Ir3P3I5Cl (P31m) by LDA => formation enthalpy -0.58 eV/atom
tetragonal YScCu2O2S2 (P4mm, tetragonal) by SevenNet-0+D3(BJ) (machine-learned potential) (remark: without LO-TO splitting) => ω_max(Γ) 546 1/cm
cubic perovskite CsYbCl3 (Pm-3m, cubic), +2.4% uniaxial strain along [110], other dimensions held by HSE06 => calculated energy gap 3.11 eV
tetragonal ScCuAg2 (P4mm, tetragonal) by SevenNet-0 (machine-learned potential) => wavenumber of the lowest-lying optical phonon at the Brillouin zone centre (negative if imaginary) 94.12 1/cm
CaTiPt2Ge (I-4m2) by LDA => formation enthalpy -0.87 eV/atom
AlPS3Se (P1), -0.8% biaxial strain in the (001) plane by r2SCAN (remark: without LO-TO splitting) => ω_max(Γ) 539 1/cm
rhombohedral Cd2HgZn2S5 (R3m, rhombohedral) by HSE06 => calculated smallest direct gap 1.694 eV, reciprocal of the direction-averaged inverse hole effective mass 0.478 m0
orthorhombic ordered Mg0.5Zn0.5S (Pmmn, orthorhombic) by PBEsol => formation enthalpy -1.00 eV/atom
hexagonal ordered Cs0.5Rb0.5I (P-6m2, hexagonal) by PET-MAD-S 1.6 (machine-learned potential) => volume 54.3 A^3/atom
monoclinic NiPdAg2O4 (P2/m, monoclinic) by PBEsol+U => calculated energy gap 0.00 eV
monoclinic AlInGa2P3As (Cm, monoclinic) by LAK => mixing energy relative to In2Ga2P3As and Al2Ga2P3As in the Fmm2 structure -0.574 meV per atom
tetragonal CuAlSiSe4 (I-4, tetragonal) by PBEsol => Hill shear modulus 25.26 GPa, aggregate Young's modulus Y (VRH) 63.69 GPa, stiffness matrix element C11 66.97 GPa, stiffness matrix element C12 22.66 GPa, stiffness matrix element C13 38.94 GPa